Q: What does HSE06 with spin-orbit coupling where it matters, at 300 K give for Ca2ZnN2 in I4/mmm?
A: The electron density-of-states effective mass (HSE06) is 4.84 m_e.

Q: What does r2SCAN+rVV10 give for Mo2Zn9Ga3 in P-3m1?
A: The B0 is 119 GPa.

Task: estimate the HSE06 result for digallium trisulfide (Ga2S3) in R-3m.
Answer: calculated band gap 1.01 eV
As measured, Ga2S3 (Cc) has a band gap of 2.8 eV.

Task: estimate the an optimally tuned hybrid (PBE-based, with a spin-orbit correction) result for Na3BiO4 in P2/c.
Answer: excess of the minimum direct energy gap over Eg as predicted by the optimally tuned hybrid 0.15 eV

Q: What does r2SCAN+U give for Na4Mn2Si3O10 in C2/c?
A: The shear modulus G is 37 GPa and the Young's modulus (Y) is 97 GPa.

Task: estimate the G0W0 with spin-orbit coupling result for RhSnS in P2_1/c.
Answer: calculated band gap 0.56 eV

Task: estimate the r2SCAN result for K3GaS3 in P2_1/c.
Answer: magnetic moment 0.00 μB/atom

Task: estimate the r2SCAN result for the manganese metagermanate ilmenite(0001) surface.
Answer: ionization potential (IP) 4.09 eV

Q: What does r2SCAN give for Ca2Ni3 in Cmce?
A: The magnetic moment is 0.00 μB/atom.

Q: What does DD-r2SCANH with spin-orbit coupling give for Ti2SnO6 in P-31m?
A: The calculated band gap is 3.92 eV.

Task: estimate the r2SCAN result for NiRh2 in I4/mmm.
Answer: mean E_vac for a set of vacancies 1.73 eV

Task: estimate the r2SCAN result for Sr10MnRu4O20 in I4/m.
Answer: formation energy per atom -2.44 eV atom⁻¹